Calculated properties

With MACE-MPA-0 (machine-learned potential), we obtain for the (110) face of CeTe (Pm3̄m) (10.6 Å slab) a surface energy of 0.57 J/m².

With PBE+D3, we obtain for a sheet of Sb₂S₃ (R3̄m) (2-layer slab) an ionisation energy of 5.70 eV.

Calculations on Hf₂TiVO₈ (Cm) with PET-OMat-S+D3(BJ) (machine-learned potential) yield an atomic volume of 13.3 Å3/atom.

Calculations on a neutral germanium-on-silicon antisite (Ge_Si) in WGeSi (I4mm) (27-site supercell, all Δμ = 0 relative to the elemental phases) with PET-OMat-S (machine-learned potential) yield a formation energy E_f of 0.56 eV.

Calculations on the (010) face of ordered TiSi₀.₅Ge₀.₅ (C2/m) (5.4 Å slab) with PW91 yield a N(E) within ~0.2 eV of EF of 0.858 states/eV per atom.

With LDA, we obtain for the (101) face of Co₂B (I4/mcm) (4.8 Å slab) an E_vac − EF of 4.85 eV.

With r2SCAN, we obtain for a neutral Mg vacancy in Au3Mg2 (P-3m1) (30-atom cell) an avg. 1NN radial relaxation around the defect (+ outward, − inward) of -0.054 angstrom and a largest host-atom relaxation distance of 0.428 angstrom.

With LDA, we obtain for the (010) face of Mo₂NiB₂ (Immm) (9.0 Å slab) a mean nearest-neighbor separation of 2.019 angstrom, a film thickness (nucleus to nucleus) of 8.134 angstrom and a shortest interatomic distance d_min of 1.710 angstrom.